{"compound": "a-SiO2 with a surface OH coverage of 4.1 per nm²", "system": "reaction O-H* + Ru(EtCp)2 → O-Ru(EtCp)* + EtCpH (Ru(EtCp)2 = bis(ethylcyclopentadienyl)ruthenium) at a full inhibitor layer of 2,2,6,6-tetramethyl-3,5-heptanedione (enol) (bound by Hthd + OH* → C11H19O2* + H2O; 1.4 per nm²), surface cell area 1.45 nm², p = 10 Pa", "method": "transition-state theory on HSE06-D3(BJ)//r2SCAN+rVV10", "remark": "not checked against measurements; one patch of a glass that a learned potential made; the reference layer relaxed to a lower form; the slab has a lower form; with estimated vibrations", "Arrhenius activation energy of the surface reaction starting from the adsorbed state at 250 °C [eV]": 3.50, "decadic logarithm of the rate coefficient in s⁻¹ for reaction out of the adsorbed state at 250 °C": -22.6, "log10(k_−1/s⁻¹) for the reverse step at 250 °C": 6.7, "Arrhenius activation energy for product desorption into the gas phase at 250 °C [eV]": 1.21, "log10 of the rate coefficient for desorption of the gaseous product in s⁻¹ at 250 °C": 6.0, "log10 of the reactive sticking coefficient at 250 °C": -34.0}